Simulation summary

## Y2Ni3 intermetallic (Cmce, orthorhombic), (110) surface, 8.8 Å thick film
DFT-r2SCAN results
density of states within about 0.2 eV of the Fermi level: 0.787 states/eV per atom

## BaPd2Ge (barium palladium germanide) (P63/mmc, hexagonal), (11-20) surface, 6.6 Å thick film
BLYP results
density of states within about 0.2 eV of the Fermi level: 0.686 states/eV per atom

## CaCo2SiP (I4mm), (100) surface, 5.7 Å film
r2SCAN+rVV10 results
density of states within about 0.2 eV of the Fermi level: 0.652 states/eV per atom

## SrPd2Sb (Pnma), (100) surface, 11.6 Å film
DFT-r2SCAN results
density of states within about 0.2 eV of the Fermi level: 0.531 states/eV per atom